crystal  space group  system  functional  remark  result
Pb2Sn8Se5Te5  P1  neutral Sn-on-Pb antisite (next to 6 Se), 40-atom cell  PBEsol  -  theoretical highest occupied to lowest unoccupied eigenvalue gap 0.000 eV
tetragonal Sc2SiO5  I41/amd, no. 141  V_Si^{0} center, periodic cell with 32 atoms  DD-r²SCANH  -  theoretical highest occupied to lowest unoccupied eigenvalue gap 4.441 eV; net spin magnetic moment per cell 4 μ_B; largest atomic spin magnetic moment 0.762 μ_B
orthorhombic CrF5  Pbcm, no. 57  -  r²SCAN+rVV10  -  theoretical highest occupied to lowest unoccupied eigenvalue gap 0.572 eV
monoclinic ZnWO4  -  Ga_W center, sublattice concentration 1/4  DD-RSH-CAM  -  theoretical highest occupied to lowest unoccupied eigenvalue gap 0.000 eV; net spin magnetic moment per cell 3 μ_B; largest atomic spin magnetic moment 0.796 μ_B
Hf5RuZn4  P4/mmm  Ti substituting for Hf (site 1 of 3), 1 in 20  r²SCAN+rVV10  -  theoretical highest occupied to lowest unoccupied eigenvalue gap 0.000 eV
rhombohedral Ga3Al5As6Sb2  R3m, no. 160  -  WC  -  theoretical highest occupied to lowest unoccupied eigenvalue gap 0.000 eV
monoclinic Ga7As4Sb3  Cm, no. 8  V_Sb^{0} center (site 3 of 3), periodic cell with 28 atoms  WC  -  theoretical highest occupied to lowest unoccupied eigenvalue gap 0.000 eV
Si8CGe7  Cm  -  PBEsol  -  theoretical highest occupied to lowest unoccupied eigenvalue gap 0.000 eV
monoclinic CdIn7Se8  Pm, no. 6  middle dopant pair  PBEsol+D3  -  theoretical highest occupied to lowest unoccupied eigenvalue gap 0.000 eV
rhombohedral GaAl4As2Sb3  R3m, no. 160  -  LDA  -  theoretical highest occupied to lowest unoccupied eigenvalue gap 0.175 eV
wurtzite InSb  P63mc, no. 186  Cd_In center, 4.17% Cd substitution  LDA  -  theoretical highest occupied to lowest unoccupied eigenvalue gap 0.000 eV
orthorhombic La3NbO7  C2221, no. 20  Sr_La center (6-fold site), 8.33% Sr substitution  revPBE0  -  theoretical highest occupied to lowest unoccupied eigenvalue gap 0.000 eV; net spin magnetic moment per cell 1 μ_B; largest atomic spin magnetic moment 0.283 μ_B
monoclinic SnGeSi2O8  Pm, no. 6  N_O center (site 2 of 8), 6.25% N substitution  LDA  -  theoretical highest occupied to lowest unoccupied eigenvalue gap 0.378 eV
K3TaSe2Po2  Fmm2  W substituting for Ta, 1 in 4  HSE06  -  theoretical highest occupied to lowest unoccupied eigenvalue gap 0.993 eV; net spin magnetic moment per cell 1 μ_B; largest atomic spin magnetic moment 0.738 μ_B
Mo3VTe8  P-6m2  neutral Te vacancy (site 3 of 4), 36-atom cell  vdW-DF-cx  doubtful: the moment doesn't fit the electron count, so bands are partly filled on this k-mesh  theoretical highest occupied to lowest unoccupied eigenvalue gap 0.000 eV
hexagonal AuCoO2  P63/mmc, no. 194  H_i^{0} center, periodic cell with 32 atoms  HSE06  -  theoretical highest occupied to lowest unoccupied eigenvalue gap 0.000 eV
monoclinic MgZnSnO4  Cm, no. 8  S_O center (site 5 of 6), sublattice concentration 1/16  GW (G₀W₀@r²SCAN)  -  theoretical highest occupied to lowest unoccupied eigenvalue gap 1.661 eV
hexagonal BaSi4O9  P-6c2, no. 188  Br_O center (2-fold site), sublattice concentration 1/18  DSH  -  theoretical highest occupied to lowest unoccupied eigenvalue gap 3.907 eV; net spin magnetic moment per cell 1 μ_B; largest atomic spin magnetic moment 0.097 μ_B
tetragonal Ag2CuPTe4  I-4, no. 82  Cd_Ag center (site 2 of 2), sublattice concentration 1/8  r2SCAN  -  theoretical highest occupied to lowest unoccupied eigenvalue gap 0.000 eV
monoclinic CdHg4Se3Te2  Cm, no. 8  -  LDA  -  theoretical highest occupied to lowest unoccupied eigenvalue gap 0.000 eV
rhombohedral GaAlSe3  R3c, no. 161  Ga_Al^{0} center, periodic cell with 30 atoms  PBEsol  -  theoretical highest occupied to lowest unoccupied eigenvalue gap 0.000 eV
cubic SnTe  -  As_Sn center, sublattice concentration 1/16  PBEsol  -  theoretical highest occupied to lowest unoccupied eigenvalue gap 0.000 eV
shandite (Ni3Pb2S2)  -  -  r²SCAN+rVV10  -  theoretical highest occupied to lowest unoccupied eigenvalue gap 0.000 eV
InGa5PSb5  P3m1  Zn substituting for Ga (site 1 of 5), 1 in 20  r2SCAN  doubtful: the moment doesn't fit the electron count, so bands are partly filled on this k-mesh  theoretical highest occupied to lowest unoccupied eigenvalue gap 0.000 eV